DFT results

Crystal; Space group; System; Method; Remark; Atomic spin population (Voronoi partitioning) [electrons]
monoclinic HfO₂; P2₁/c; Be_Hf, charge -1, spin 1/2, about C1 symmetry, nucleus: Hf with 7 O at 2.03 to 2.24 Å, 2.24 Å from the atom with the most spin; DD-PBE0 on HSE06 geometries; this charge is never the stable one; -0.005